Task: estimate the HSE06 + SOC result for holes in YZnInSe3 in Cmcm.
Answer: Seebeck coefficient at room temperature and a carrier concentration of 1e+18 cm⁻³ 497 uV/K, Seebeck coefficient at room temperature and a carrier concentration of 1e+19 cm⁻³ 300 uV/K, Seebeck coefficient at room temperature and a carrier concentration of 1e+20 cm⁻³ 122 uV/K and Seebeck coefficient at room temperature and a carrier concentration of 1e+21 cm⁻³ 20 uV/K

Task: estimate the r²SCAN + SOC result for electrons as charge carriers in Cu2WO4 in P-1 (remark: The undoped crystal's own electrons and holes change the coefficient by 10 μV/K or more up to 10¹⁸ per cm³ at 900 K, and the second set's often at heavier doping and lower temperature too. Those values hang on the gap, and on giving electrons and holes the same relaxation time. r2SCAN usually makes a gap too narrow. HSE06 gives these bands a gap of 2.29 eV).
Answer: Seebeck coefficient at room temperature and a carrier concentration of 1e+18 cm⁻³ -697 uV/K, Seebeck coefficient at room temperature and a carrier concentration of 1e+19 cm⁻³ -499 uV/K, Seebeck coefficient at room temperature and a carrier concentration of 1e+20 cm⁻³ -304 uV/K and Seebeck coefficient at room temperature and a carrier concentration of 1e+21 cm⁻³ -127 uV/K

Task: estimate the r²SCAN + SOC result for electrons as charge carriers in ZnScF5 in C2/c.
Answer: Seebeck coefficient at room temperature and a carrier concentration of 1e+18 cm⁻³ -456 uV/K, Seebeck coefficient at room temperature and a carrier concentration of 1e+19 cm⁻³ -262 uV/K, Seebeck coefficient at room temperature and a carrier concentration of 1e+20 cm⁻³ -97 uV/K and Seebeck coefficient at room temperature and a carrier concentration of 1e+21 cm⁻³ -46 uV/K

Task: estimate the r²SCAN + SOC result for electrons in Na2O2 in P-62m.
Answer: Seebeck coefficient at room temperature and a carrier concentration of 1e+18 cm⁻³ -473 uV/K, Seebeck coefficient at room temperature and a carrier concentration of 1e+19 cm⁻³ -278 uV/K, Seebeck coefficient at room temperature and a carrier concentration of 1e+20 cm⁻³ -110 uV/K and Seebeck coefficient at room temperature and a carrier concentration of 1e+21 cm⁻³ -32 uV/K